Computed values

With PBEsol on HSE06 geometries, we obtain for a complex of lithium at the gallium position and sulfur at the oxygen position in beta-gallium(III) oxide [C2/m] (charge state -1, S = 1/2, at the Ga site coordinated by 4 O (average distance 1.84 Å) and the O site coordinated by 3 Ga (average distance 1.91 Å), approximately Cs symmetry) (remark: this charge is never the stable one) a total gallium spin population of 0.01 electrons, a total lithium spin population of 0.01 electrons, a total oxygen spin population of 0.37 electrons and a total sulfur spin population of 0.62 electrons.